Computed values

Compound & Symmetry & System & Theory & Remark & Result \\
\hline
Hf$_3$O$_3$N$_2$ & Cm & - & r²SCAN & - & mean force-constant self-term for Hf 366 N/m; mean force-constant self-term for O 214 N/m; mean force-constant self-term for N 280 N/m \\
silver phosphate & Pmn2$_1$ & p-type transport & r2SCAN + spin-orbit coupling & The undoped crystal's own electrons and holes change the coefficient by 10 μV/K or more up to 10¹⁹ per cm³ at 600 K and up to 10²⁰ at 900 K, and the second set's often at heavier doping and lower temperature too. Those values, of which some even have their sign reversed, hang on the gap, and on giving electrons and holes the same relaxation time. r2SCAN usually makes a gap too narrow. HSE06 gives these bands a gap of 1.85 eV & S (300 K, doping 1e+18 cm⁻³) 750 μV K⁻¹; S (300 K, doping 1e+19 cm⁻³) 552 μV K⁻¹; S (300 K, doping 1e+20 cm⁻³) 354 μV K⁻¹; S (300 K, doping 1e+21 cm⁻³) 162 μV K⁻¹ \\
BeSO4 & I-4 & - & r²SCAN & signs depend on the cell's orientation & SHG coefficient d$_{14}$ 0.66 pm/V; SHG coefficient d$_{31}$ 0.14 pm/V \\
Ba3LaRhO6 & R-3c & at 600 K & r²SCAN & - & grain-interior phonon thermal conductivity parallel to a at 100 nm grain size 1.7 W/mK; lattice thermal conductivity along the b axis within a single 100 nm grain 1.7 W/mK; c-axis lattice thermal conductivity of a single 100 nm grain 2.5 W/mK \\
RbYTe$_2$ & P6$_3$/mmc & conduction electrons & HSE06 + spin-orbit coupling & - & S (300 K, doping 1e+18 cm⁻³) -527 μV K⁻¹; S (300 K, doping 1e+19 cm⁻³) -330 μV K⁻¹; S (300 K, doping 1e+20 cm⁻³) -149 μV K⁻¹; S (300 K, doping 1e+21 cm⁻³) -43 μV K⁻¹ \\
CaPdIrO$_6$ & P$\bar{3}$1c & at a temperature of 300 K & r²SCAN & - & frequency ω at which the normalized cumulative κ$_L$ reaches 50% 80 cm^-1; frequency ω at which the normalized cumulative κ$_L$ reaches 90% 156 cm^-1 \\
chalcopyrite zinc germanium phosphide & - & phosphorus 2p core state, reference: CoP, in space group 62 & r²SCAN & - & E$_B$ referred to the valence-band maximum (VBM) 128.28 eV; shift in binding energy -1.22 eV; initial-state core-level shift -1.66 eV; BE shift due to core-hole screening 0.44 eV \\
BaSr$_2$Mn$_2$Si$_4$O$_{14}$ & C2 & at a temperature of 300 K & r2SCAN+U & - & κ$_{ph}$ ∥ a 2.8 W/mK; lattice thermal conductivity along the b axis 3.0 W/mK; phonon thermal conductivity parallel to c 3.8 W/mK \\
Ag$_2$HgSiS$_4$ & Pmn2$_1$ & - & r²SCAN & - & elastic modulus c$_{11}$ 76.3 GPa; elastic modulus c$_{12}$ 49.0 GPa; elastic modulus c$_{13}$ 41.4 GPa; elastic modulus c$_{22}$ 81.4 GPa; elastic modulus c$_{23}$ 54.3 GPa; elastic modulus c$_{33}$ 105 GPa \\
C6H6LiNO4 & P21/c & - & r2SCAN+rVV10 & - & Li-projected ⟨ω$_{ph}$⟩ 430 cm^-1; C-projected ⟨ω$_{ph}$⟩ 883 cm^-1; O-projected ⟨ω$_{ph}$⟩ 446 cm^-1; N-projected ⟨ω$_{ph}$⟩ 853 cm^-1; H-projected ⟨ω$_{ph}$⟩ 1676 cm^-1 \\
Mg$_2$CdSeS$_2$ & Cmc2$_1$ & p-type transport & r2SCAN + spin-orbit coupling & - & S (300 K, doping 1e+18 cm⁻³) 620 μV K⁻¹; S (300 K, doping 1e+19 cm⁻³) 422 μV K⁻¹; S (300 K, doping 1e+20 cm⁻³) 231 μV K⁻¹; S (300 K, doping 1e+21 cm⁻³) 83 μV K⁻¹ \\
K$_3$Ag$_3$As$_2$ & R$\bar{3}$m & p-type transport & HSE06 + spin-orbit coupling & - & S (600 K, doping 1e+18 cm⁻³) 615 μV K⁻¹; S (600 K, doping 1e+19 cm⁻³) 420 μV K⁻¹; S (600 K, doping 1e+20 cm⁻³) 247 μV K⁻¹; S (600 K, doping 1e+21 cm⁻³) 136 μV K⁻¹ \\
LiSrSb & Pnma & holes & r2SCAN + spin-orbit coupling & The undoped crystal's own electrons and holes change the coefficient by 10 μV/K or more up to 10¹⁸ per cm³ at 900 K, and the second set's often at heavier doping and lower temperature too. Those values hang on the gap, and on giving electrons and holes the same relaxation time. r2SCAN usually makes a gap too narrow. HSE06 gives these bands a gap of 1.01 eV & S (300 K, doping 1e+18 cm⁻³) 348 μV K⁻¹; S (300 K, doping 1e+19 cm⁻³) 170 μV K⁻¹; S (300 K, doping 1e+20 cm⁻³) 71 μV K⁻¹ \\
Ba$_2$Ca$_2$P$_2$Se & I4/mmm & - & r2SCAN+rVV10 & - & energy above hull (E$_{hull}$) 349 meV per atom; atomization energy per atom 3.97 eV atom⁻¹; density ρ 3.59 g/cc \\
NH$_4$Ga(NH$_3$)F$_4$ & C2/m & conduction electrons & HSE06 + spin-orbit coupling & - & S (900 K, doping 1e+18 cm⁻³) -550 μV K⁻¹; S (900 K, doping 1e+19 cm⁻³) -353 μV K⁻¹; S (900 K, doping 1e+20 cm⁻³) -168 μV K⁻¹ \\
Ba2InSbO6 & Fm-3m & at 300 K & r²SCAN & - & frequency at which the normalised accumulated lattice thermal conductivity for 100 nm crystallites reaches 50% 109 cm^-1; frequency at which the normalised accumulated lattice thermal conductivity for 100 nm crystallites reaches 90% 321 cm^-1 \\
SmPdAs & P63mc & - & r²SCAN & - & mean atomic volume 20.8 Å3/atom \\
bismuth tellurochloride & P6$_3$mc & - & r2SCAN+rVV10 and r2SCAN & - & highest electromechanical coupling k² in the thickness-shear mode 0.7 %; max. e31,f (clamped film) 0.15 C/m2; maximum harvesting FOM (e$_{31}$,f)²/(ε_0ε_r) 0.34 GPa \\
HfSb & P213 & - & r²SCAN & - & ω$_p$ 4.1 eV; root-mean-square Fermi velocity 0.60 ×10⁶ m/s; ω$_{log}$ 13 meV; coupling-weighted RMS phonon energy 15 meV; λ⟨ω²⟩ 67 meV²; λ-weighted median phonon energy 13 meV \\
barium cadmium tantalate & P$\bar{3}$m1 & p-type transport & r2SCAN + spin-orbit coupling & - & S (600 K, doping 1e+18 cm⁻³) 822 μV K⁻¹; S (600 K, doping 1e+19 cm⁻³) 624 μV K⁻¹; S (600 K, doping 1e+20 cm⁻³) 426 μV K⁻¹; S (600 K, doping 1e+21 cm⁻³) 235 μV K⁻¹ \\
AgBSe$_2$ & C2/c & - & r2SCAN+rVV10 & has imaginary modes; without LO-TO splitting & highest phonon wavenumber at q = 0 (without LO–TO splitting) 706 cm^-1 \\
Ba$_6$SnNb$_4$O$_{18}$ & R$\bar{3}$m & - & r²SCAN & - & maximum polar-mode LO frequency ω$_{LO}$ 853 cm^-1 \\
CdIn$_4$P$_4$S & R3m & - & r2SCAN+rVV10 & - & mean force-constant self-term for Cd 89 N/m; mean force-constant self-term for In 149 N/m; mean force-constant self-term for P 168 N/m; mean force-constant self-term for S 119 N/m \\
6R-lead iodide & R$\bar{3}$m & - & r2SCAN+rVV10 & - & root-mean-square displacement of Pb along one axis at 0 K 0.045 angstrom; root-mean-square displacement of I along one axis at 0 K 0.050 angstrom \\
neodymium oxytelluride & I4/mmm & conduction electrons & r2SCAN + spin-orbit coupling & - & S (900 K, doping 1e+18 cm⁻³) -790 μV K⁻¹; S (900 K, doping 1e+19 cm⁻³) -591 μV K⁻¹; S (900 K, doping 1e+20 cm⁻³) -392 μV K⁻¹; S (900 K, doping 1e+21 cm⁻³) -187 μV K⁻¹ \\
D019 WIr$_3$ & - & - & PBEsol + spin-orbit coupling & - & electron-phonon coupling strength 0.36; share of the total EPC constant due to the three lowest-frequency phonon branches 11 %; T$_c$ 0.16 K; T$_c$^aniso 0.17 K; McMillan T$_c$ 0.18 K; Allen–Dynes T$_c$ 0.18 K \\
rhenium trichloride & R$\bar{3}$m & - & r2SCAN+rVV10 and r2SCAN & - & centre wavenumber of the strongest Raman band 278 cm^-1; area percentage of the strongest Raman peak 19; Raman scattering efficiency S of the strongest mode 540 ×10⁻⁹ per cm per sr; differential Raman cross section per unit volume summed over all lines 2900 ×10⁻⁹ per cm per sr; ⟨ε$_∞$⟩ 4.25 \\
Cu$_3$POSe$_3$ & Cm & - & r²SCAN & signs depend on the cell's orientation & piezoelectric coefficient d$_{31}$ 5.6 pC/N; piezoelectric coefficient d$_{32}$ -1.8 pC/N; piezoelectric coefficient d$_{33}$ 3.7 pC/N; piezoelectric coefficient d$_{35}$ -4.5 pC/N \\
CsZn4P3 & P4/mmm & - & r²SCAN & - & formation energy from the elements -0.42 eV atom⁻¹ \\
BaAgBi & P63/mmc & - & r2SCAN + spin-orbit coupling & The undoped crystal's own electrons and holes change the coefficient by 10 μV/K or more up to 10¹⁹ per cm³ at 300 K, up to 10¹⁹ at 600 K and up to 10²⁰ at 900 K, and the second set's often at heavier doping and lower temperature too. Those values, of which some even have their sign reversed, hang on the overlap, and on giving electrons and holes the same relaxation time. r2SCAN can close a real gap & σ/τ (undoped, 300 K) 2.2 ×10¹⁸ per Ω m s; σ/τ (undoped, 600 K) 4.9 ×10¹⁸ per Ω m s; σ/τ (undoped, 900 K) 8.5 ×10¹⁸ per Ω m s \\
CuHg$_2$GaTe$_4$ & I$\bar{4}$2m & at a temperature of 300 K & r2SCAN+rVV10 & - & κ$_{ph}$ ∥ a 1.6 W/mK; lattice thermal conductivity along the b axis 1.6 W/mK; phonon thermal conductivity parallel to c 0.98 W/mK \\
CuScF$_5$ & C2/c & - & r²SCAN & - & Cu-projected ⟨ω$_{ph}$⟩ 217 cm^-1; Sc-projected ⟨ω$_{ph}$⟩ 301 cm^-1; F-projected ⟨ω$_{ph}$⟩ 293 cm^-1 \\